First-principles data

## MgPt4Ni4 [I4/mmm]
MACE-MPA-0 (machine-learned potential) results
volume: 14 Å³ per atom

## K2BF6 [Cm], (010) surface, 5.2 Å film
r2SCAN results
work function: 7.0 eV

## HfZrS2Te2 [P2/m], 2D form, 1 layer
rVV10 results
formation energy: -1.1 eV per atom

## OsOCl2 [Immm], 2D form, 2 layers
rev-vdW-DF2 results
density of states within about 0.2 eV of the Fermi level: 0.223 states/eV per atom